- PCl5 (P4/n, #85): r2SCAN+rVV10 energy above hull (E_hull) 8 meV per atom, E_coh per atom 2.50 eV/atom, ρ 2.25 g/cm^3 [experiment: density 2.12 g/cm³ (tetragonal, X-ray density, X-ray diffraction)]